Computed values

| Compound | Symmetry | System | Theory | Remark | Result |
|---|---|---|---|---|---|
| SnPb4Se3Te2 | R3m | (11-20) surface, 4.5-Å-thick slab | r2SCAN+rVV10 | doubtful: it includes the strain energy of another functional's geometry | surface energy σ 0.32 J/m^2 |
| aluminum indium gallium antimonide Al3InGa2Sb6 | P1 | - | DFT (r2SCAN) | - | effective mass of electrons 0.16 m_e |